Lu2OF4 in Pmma, ion: Sb3+ by r2SCAN with spin-orbit coupling, ΔSCF → Stokes shift of Sb³⁺ 1.69 eV